{"formula": "orthorhombic Cs2MgIBr3", "sg": "Immm", "xc": "DFT-HSE06", "remark": "doubtful: it includes the strain energy of another functional's geometry", "formation energy referenced to the I4/mmm phases of Cs2MgBr4 and Cs2MgI4 [meV atom⁻¹]": 25.94}
{"formula": "orthorhombic IrAlS", "sg": "Pmn21", "xc": "AM05", "formation energy [eV per atom]": -0.5}